The (1 1 0) face of In2AuPd8 (space group C2/m, no. 12) (7.7 Å thin film) was studied in r2SCAN meta-GGA, where its density of states within about 0.2 eV of the Fermi energy equals 0.518 states/eV per atom. The (0 1 0) face of AuCoHf2 (space group P2_1/m, no. 11) (4.2 Å thin film) was studied in r2SCAN meta-GGA, where its density of states within about 0.2 eV of the Fermi energy equals 0.872 states/eV per atom. Within HSE06 hybrid DFT, the (100) surface of Nb3N (space group Pnma) (8.2 Å film) is found to have a density of states within about 0.2 eV of the Fermi energy of 0.363 states/eV per atom. The (001) surface of La4Pd2Ag5 (space group P2/m) (8.9 Å film) was studied in HISS, where its density of states within about 0.2 eV of the Fermi energy equals 0.622 states/eV per atom. Within GGA-PBEsol, Au3YCa2 (space group Cmmm, no. 65) is found to have a density of states within about 0.2 eV of the Fermi energy of 0.592 states/eV per atom, a G_VRH of 27.30 GPa, an aggregate Young's modulus Y (VRH) of 72.13 GPa, a Poisson's ratio (Voigt–Reuss–Hill average) of 0.321, a longitudinal sound velocity vl (polycrystalline) of 3.338 km/s and a vt (polycrystal) of 1.713 km/s. The (1 0 0) face of ordered Ba0.75Sr0.25 (space group C2/m, no. 12) (9.2 Å thin film) was studied in r2SCAN+D3(BJ)+SOC, where its density of states within about 0.2 eV of the Fermi energy equals 1.406 states/eV per atom. The (110) surface of CoGaGe (space group F-43m) (11.8 Å film) was studied in WC, where its density of states within about 0.2 eV of the Fermi energy equals 0.703 states/eV per atom. Within HSE06 hybrid DFT, Ga2Pd2ScLa (space group P-3m1, no. 164) is found to have a density of states within about 0.2 eV of the Fermi energy of 0.559 states/eV per atom. Within r2SCAN meta-GGA, CsMnVCl6 (space group P312) (remark: doubtful: the run may have ended in a false, metastable or unconverged electronic or spin state) is found to have a density of states within about 0.2 eV of the Fermi energy of 0.628 states/eV per atom and a spin polarization near the Fermi level of 100 %. The (0 1 0) face of Mo3W2V3 (space group Immm, no. 71) (4.4 Å thin film) was studied in r2SCAN meta-GGA, where its density of states within about 0.2 eV of the Fermi energy equals 1.145 states/eV per atom. The (100) surface of PtSbSe (space group Pmn21) (10.2 Å film) was studied in r2SCAN meta-GGA, where its density of states within about 0.2 eV of the Fermi energy equals 0.398 states/eV per atom. The (1 0 1) face of Mo5V4Ta (space group P4/mmm, no. 123) (9.0 Å thin film) was studied in r2SCAN meta-GGA, where its density of states within about 0.2 eV of the Fermi energy equals 0.858 states/eV per atom. The (1 0 0) face of SnMg7 (space group I4/mmm, no. 139) (6.7 Å thin film) was studied in BEEF-vdW, where its density of states within about 0.2 eV of the Fermi energy equals 0.536 states/eV per atom. Within GGA-PBEsol, the (10-10) surface of Ta3V3Rh2 (space group R32) (10.0 Å film) is found to have a density of states within about 0.2 eV of the Fermi energy of 1.165 states/eV per atom. The (1 1 0) face of Pt2TaMg (space group P4/mmm, no. 123) (12.1 Å thin film) was studied in r2SCAN meta-GGA, where its density of states within about 0.2 eV of the Fermi energy equals 0.578 states/eV per atom. Within GGA-PBEsol, the (0 1 0) face of ZnMg2Si (space group Amm2, no. 38) (7.8 Å thin film) is found to have a density of states within about 0.2 eV of the Fermi energy of 0.449 states/eV per atom. Within GGA-PBEsol, the (0 1 0) face of Al2GaRu3 (space group Cmmm, no. 65) (6.3 Å thin film) is found to have a density of states within about 0.2 eV of the Fermi energy of 1.030 states/eV per atom. Within DFT-LDA, the (0 1 0) face of ZnRhCa (space group Pnma, no. 62) (8.7 Å thin film) is found to have a density of states within about 0.2 eV of the Fermi energy of 0.400 states/eV per atom. Within r2SCAN meta-GGA, Co2Hf3Ge4 (space group C2/m) is found to have a density of states within about 0.2 eV of the Fermi energy of 0.537 states/eV per atom, a G_VRH of 74.44 GPa, an aggregate Young's modulus Y (VRH) of 192.7 GPa, a Poisson's ratio (Voigt–Reuss–Hill average) of 0.294, a longitudinal sound velocity vl (polycrystalline) of 4.831 km/s and a vt (polycrystal) of 2.609 km/s. The (0 1 0) face of TiWNb2O8 (space group Cmmm, no. 65) (6.9 Å thin film) was studied in r2SCAN meta-GGA, where its density of states within about 0.2 eV of the Fermi energy equals 0.530 states/eV per atom. Within r2SCAN meta-GGA, the (1 0 0) face of Ni3Pd2Co2 (space group Imm2, no. 44) (3.9 Å thin film) is found to have a density of states within about 0.2 eV of the Fermi energy of 0.912 states/eV per atom, a spin polarization near the Fermi level of -64.78 % and a max. atomic spin moment ms of 2.232 μB. The (1 1 0) face of NbHf4C2N3 (space group I4mm, no. 107) (9.0 Å thin film) was studied in GGA-PBEsol, where its density of states within about 0.2 eV of the Fermi energy equals 0.294 states/eV per atom. Within r2SCAN meta-GGA, the (11-20) surface of V4C3 (space group R-3m) (7.2 Å film) is found to have a density of states within about 0.2 eV of the Fermi energy of 0.667 states/eV per atom. SnNiMn (space group P6_3/mmc, no. 194) was studied in r2SCAN meta-GGA, where its density of states within about 0.2 eV of the Fermi energy equals 0.561 states/eV per atom, its spin polarization near the Fermi level equals -52.12 % and its max. atomic spin moment ms equals 3.924 μB.